First-principles data

When CuMgAuO2 (space group Pmm2) is calculated with r²SCAN, the volume is 11.6 Å³/atom.
We ran r²SCAN+rVV10 on Y2PtGeRu2O12 (space group P312) and found that its volume is 12.1 Å³/atom.
We ran r²SCAN+rVV10 on AuCrSnTe5 (space group P2/m) and found that its volume is 28.5 Å³/atom.
We ran r²SCAN on BaAl2O3(TeO3) (space group P-1) and found that its volume is 14.3 Å³/atom.